DFT-r2SCAN gives NiPdCuSn (F-43m) a small-sphere absorption in water over the 400–700 nm range of 27 μm²/μm³ and a small-sphere absorption in water over the 700–1350 nm range of 7.1 μm²/μm³. DFT-r2SCAN gives La5AuGa4Al15 (I4mm) a small-sphere absorption in water over the 400–700 nm range of 12 μm²/μm³ and a small-sphere absorption in water over the 700–1350 nm range of 4.3 μm²/μm³. DFT-r2SCAN predicts that tetragonal LaTa<sub>2</sub>Ir<sub>2</sub> (#139) has a small-sphere absorption in water over the 400–700 nm range of 14 μm²/μm³ and a small-sphere absorption in water over the 700–1350 nm range of 6.3 μm²/μm³. DFT-r2SCAN predicts that monoclinic CoPdAs<sub>4</sub> (#10) has a small-sphere absorption in water over the 400–700 nm range of 9.0 μm²/μm³ and a small-sphere absorption in water over the 700–1350 nm range of 3.4 μm²/μm³. DFT-r2SCAN gives orthorhombic BaCaAuSi<sub>3</sub> (#69) a small-sphere absorption in water over the 400–700 nm range of 10 μm²/μm³ and a small-sphere absorption in water over the 700–1350 nm range of 5.6 μm²/μm³. r2SCAN+rVV10 gives rhombohedral As<sub>8</sub>Te<sub>9</sub> (#166) a small-sphere absorption in water over the 400–700 nm range of 5.4 μm²/μm³ and a small-sphere absorption in water over the 700–1350 nm range of 1.4 μm²/μm³. DFT-r2SCAN gives RhZnGa (Pmmm) a small-sphere absorption in water over the 400–700 nm range of 33 μm²/μm³ and a small-sphere absorption in water over the 700–1350 nm range of 7.2 μm²/μm³. DFT-r2SCAN gives tetragonal TiMoN (#129) a small-sphere absorption in water over the 400–700 nm range of 13 μm²/μm³ and a small-sphere absorption in water over the 700–1350 nm range of 4.6 μm²/μm³. DFT-r2SCAN predicts that La4Ni2In3 (P2/m) has a small-sphere absorption in water over the 400–700 nm range of 17 μm²/μm³ and a small-sphere absorption in water over the 700–1350 nm range of 5.5 μm²/μm³. DFT-r2SCAN gives orthorhombic La<sub>3</sub>Ge<sub>3</sub>Si (#44) a small-sphere absorption in water over the 400–700 nm range of 13 μm²/μm³ and a small-sphere absorption in water over the 700–1350 nm range of 6.1 μm²/μm³. DFT-r2SCAN gives hexagonal In<sub>5</sub>Ga<sub>5</sub>Sn (#187) a small-sphere absorption in water over the 400–700 nm range of 3.8 μm²/μm³ and a small-sphere absorption in water over the 700–1350 nm range of 1.1 μm²/μm³. DFT-r2SCAN gives trigonal BaCaPt<sub>2</sub>Sn<sub>2</sub> (#164) a small-sphere absorption in water over the 400–700 nm range of 26 μm²/μm³ and a small-sphere absorption in water over the 700–1350 nm range of 6.0 μm²/μm³. DFT-r2SCAN gives tetragonal Y<sub>4</sub>Ru<sub>3</sub>Au (#123) a small-sphere absorption in water over the 400–700 nm range of 20 μm²/μm³ and a small-sphere absorption in water over the 700–1350 nm range of 5.8 μm²/μm³. DFT-r2SCAN predicts that orthorhombic SrMg<sub>2</sub>Al (#63) has a small-sphere absorption in water over the 400–700 nm range of 16 μm²/μm³ and a small-sphere absorption in water over the 700–1350 nm range of 3.7 μm²/μm³. DFT-r2SCAN predicts that In₂Zn₂YLa (No. 164) has a small-sphere absorption in water over the 400–700 nm range of 17 μm²/μm³ and a small-sphere absorption in water over the 700–1350 nm range of 6.1 μm²/μm³. r2SCAN+rVV10 predicts that monoclinic SrAs<sub>2</sub> (#11) has a small-sphere absorption in water over the 400–700 nm range of 9.3 μm²/μm³ and a small-sphere absorption in water over the 700–1350 nm range of 2.9 μm²/μm³.